First-principles data

Crystal; Space group; System; Theory; Remark; Result
thiospinel CuIr2S4; Fd-3m; r2SCAN structure; HSE; -; product ρλ of resistivity and mean free path (constant mean free path) 25.6 ×10⁻¹⁶ Ω m²
YPd₂Al; P6₃/mmc, hexagonal; r2SCAN structure; r²SCAN; -; "product ρλ of resistivity and mean free path (constant mean free path, along a) 10.5 ×10⁻¹⁶ Ω m²; product ρλ of resistivity and mean free path (constant mean free path, along c) 14.9 ×10⁻¹⁶ Ω m²; product ρλ of resistivity and mean free path (constant mean free path, from the conductivity's mean over directions) 11.6 ×10⁻¹⁶ Ω m²"
LiPtIn2; Fm-3m; r2SCAN structure; LAK; -; product ρλ of resistivity and mean free path (constant mean free path) 12.0 ×10⁻¹⁶ Ω m²
LuPt; Pnma, orthorhombic; r2SCAN structure, axes b < c < a; HSE; -; "product ρλ of resistivity and mean free path (constant mean free path, along a) 14.9 ×10⁻¹⁶ Ω m²; product ρλ of resistivity and mean free path (constant mean free path, along b) 11.5 ×10⁻¹⁶ Ω m²; product ρλ of resistivity and mean free path (constant mean free path, along c) 22.6 ×10⁻¹⁶ Ω m²; product ρλ of resistivity and mean free path (constant mean free path, from the conductivity's mean over directions) 15.1 ×10⁻¹⁶ Ω m²"
ThSi2-type YSi2; I41/amd; r2SCAN structure; LAK; -; "product ρλ of resistivity and mean free path (constant mean free path, along a) 14.3 ×10⁻¹⁶ Ω m²; product ρλ of resistivity and mean free path (constant mean free path, along c) 10.2 ×10⁻¹⁶ Ω m²; product ρλ of resistivity and mean free path (constant mean free path, from the conductivity's mean over directions) 12.6 ×10⁻¹⁶ Ω m²"
YPd₅Al₂; I4/mmm, tetragonal; r2SCAN structure; HSE; -; "product ρλ of resistivity and mean free path (constant mean free path, along a) 17.1 ×10⁻¹⁶ Ω m²; product ρλ of resistivity and mean free path (constant mean free path, along c) 38.0 ×10⁻¹⁶ Ω m²; product ρλ of resistivity and mean free path (constant mean free path, from the conductivity's mean over directions) 20.9 ×10⁻¹⁶ Ω m²"
BaIr2P2; I4/mmm; r2SCAN structure; r²SCAN; -; "product ρλ of resistivity and mean free path (constant mean free path, along a) 14.6 ×10⁻¹⁶ Ω m²; product ρλ of resistivity and mean free path (constant mean free path, along c) 16.0 ×10⁻¹⁶ Ω m²; product ρλ of resistivity and mean free path (constant mean free path, from the conductivity's mean over directions) 15.0 ×10⁻¹⁶ Ω m²"
ZrAuGa; P6̄m2, hexagonal; r2SCAN structure; LAK; -; "product ρλ of resistivity and mean free path (constant mean free path, along a) 45.8 ×10⁻¹⁶ Ω m²; product ρλ of resistivity and mean free path (constant mean free path, along c) 39.7 ×10⁻¹⁶ Ω m²; product ρλ of resistivity and mean free path (constant mean free path, from the conductivity's mean over directions) 43.6 ×10⁻¹⁶ Ω m²"
Zr₂Al₃; Fdd2, orthorhombic; r2SCAN structure, axes c < a < b; HSE; -; "product ρλ of resistivity and mean free path (constant mean free path, along a) 22.4 ×10⁻¹⁶ Ω m²; product ρλ of resistivity and mean free path (constant mean free path, along b) 29.0 ×10⁻¹⁶ Ω m²; product ρλ of resistivity and mean free path (constant mean free path, along c) 14.2 ×10⁻¹⁶ Ω m²; product ρλ of resistivity and mean free path (constant mean free path, from the conductivity's mean over directions) 20.1 ×10⁻¹⁶ Ω m²"
cubic Laves phase ZrMo₂; -; -; r²SCAN; not checked against measurements; product ρλ of resistivity and mean free path (constant mean free path) 12.0 ×10⁻¹⁶ Ω m²
CuBi; Pmma, orthorhombic; r2SCAN structure, axes b < a < c; HSE; without dispersion, so weakly bound layers or chains may lie too far apart; "product ρλ of resistivity and mean free path (constant mean free path, along a) 12.0 ×10⁻¹⁶ Ω m²; product ρλ of resistivity and mean free path (constant mean free path, along b) 15.9 ×10⁻¹⁶ Ω m²; product ρλ of resistivity and mean free path (constant mean free path, along c) 96.1 ×10⁻¹⁶ Ω m²; product ρλ of resistivity and mean free path (constant mean free path, from the conductivity's mean over directions) 19.2 ×10⁻¹⁶ Ω m²"
fluorite-type PtIn₂; -; -; RPBE; not checked against measurements; product ρλ of resistivity and mean free path (constant mean free path) 9.94 ×10⁻¹⁶ Ω m²
Y₂Ni₂Sn; Immm, orthorhombic; r2SCAN structure, axes a < b < c; HSE; -; "product ρλ of resistivity and mean free path (constant mean free path, along a) 16.2 ×10⁻¹⁶ Ω m²; product ρλ of resistivity and mean free path (constant mean free path, along b) 27.8 ×10⁻¹⁶ Ω m²; product ρλ of resistivity and mean free path (constant mean free path, along c) 14.8 ×10⁻¹⁶ Ω m²; product ρλ of resistivity and mean free path (constant mean free path, from the conductivity's mean over directions) 18.1 ×10⁻¹⁶ Ω m²"
Na₂CdPb; F4̄3m, cubic; r2SCAN structure; r²SCAN; -; product ρλ of resistivity and mean free path (constant mean free path) 64.9 ×10⁻¹⁶ Ω m²
LaRu₂Si₂; I4/mmm, tetragonal; r2SCAN structure; HSE; -; "product ρλ of resistivity and mean free path (constant mean free path, along a) 26.3 ×10⁻¹⁶ Ω m²; product ρλ of resistivity and mean free path (constant mean free path, along c) 10.6 ×10⁻¹⁶ Ω m²; product ρλ of resistivity and mean free path (constant mean free path, from the conductivity's mean over directions) 17.6 ×10⁻¹⁶ Ω m²"
YRh3B2; P6/mmm; r2SCAN structure; GGA-PBEsol; -; "product ρλ of resistivity and mean free path (constant mean free path, along a) 30.1 ×10⁻¹⁶ Ω m²; product ρλ of resistivity and mean free path (constant mean free path, along c) 5.77 ×10⁻¹⁶ Ω m²; product ρλ of resistivity and mean free path (constant mean free path, from the conductivity's mean over directions) 12.5 ×10⁻¹⁶ Ω m²"